monoclinic Al₇ScN₈ in Cm, Au in an interstitial position, an ordered alloy | r²SCAN with HSE06 band edges (remark: a lower state may be missing; spin-orbit coupling matters here, and is left out; less sure for a partly filled d or f shell; a charge may not be stable; the host's gap may be too narrow) | double acceptor level (-1/-2) above Ev: 5.18 eV | double acceptor level (-1/-2) below Ec: 0.17 eV
rutile TiO2 in P42/mnm, Rh on Ti's site, net spin 3 μB at charge +2 and 2 μB at charge +1 | r2SCAN (remark: depends on the cell's size; the host itself traps this carrier about as well; this method missed its lab check) | double donor level (+2/+1) above Ev: 0.01 eV | double donor level (+2/+1) below Ec: 2.20 eV
GaAs, W in an interstitial position, net spin 1 μB at charge +1 and 0 μB at charge 0 | DD-r²SCAN | donor level (+1/0) above Ev: 0.92 eV | donor level (+1/0) below Ec: 0.42 eV
LiNbO3-type TaLiO₃, Pt-for-Ta substitution | r²SCAN with HSE06 band edges (remark: spin-orbit coupling matters here, and is left out; less sure for a partly filled d or f shell; the host's gap is unsure) | acceptor level (0/-1) above Ev: 1.81 eV | acceptor level (0/-1) below Ec: 3.63 eV | double acceptor level (-1/-2) above Ev: 4.20 eV | double acceptor level (-1/-2) below Ec: 1.24 eV | triple acceptor level (-2/-3) above Ev: 4.52 eV | triple acceptor level (-2/-3) below Ec: 0.92 eV
diamond (C), substitutional Li dopant, net spin 3 μB at charge 0 and 2 μB at charge -1 | DD-r²SCAN (remark: the spin is unsure) | acceptor level (0/-1) above Ev: 2.55 eV | acceptor level (0/-1) below Ec: 3.03 eV
cubic Sc₂O₃ in Ia3̄, Li-for-Sc substitution, on the 8a site with 6 O neighbours at a mean 2.12 Å | HSE06 (remark: the host's gap may be too narrow) | transition level (+2/-2) above Ev: 1.16 eV | transition level (+2/-2) below Ec: 4.55 eV
cubic CaF₂ in Fm3̄m, Co in an interstitial position | HSE06 (remark: a lower state may be missing; less sure for a partly filled d or f shell; the host's gap may be too narrow; this method missed its lab check) | double donor level (+2/+1) above Ev: 5.38 eV | double donor level (+2/+1) below Ec: 4.07 eV | transition level (-1/-3) above Ev: 8.77 eV | transition level (-1/-3) below Ec: 0.67 eV
rhombohedral perovskite AlLaO₃, Bi-for-La substitution | DD-RSH-CAM (remark: spin-orbit coupling matters here, and is left out; r2SCAN misplaces the host's 4f levels; a less sure level; a charge may not be stable; the host's gap may be too wide) | acceptor level (0/-1) above Ev: 5.68 eV | acceptor level (0/-1) below Ec: 0.73 eV | double acceptor level (-1/-2) above Ev: 5.85 eV | double acceptor level (-1/-2) below Ec: 0.57 eV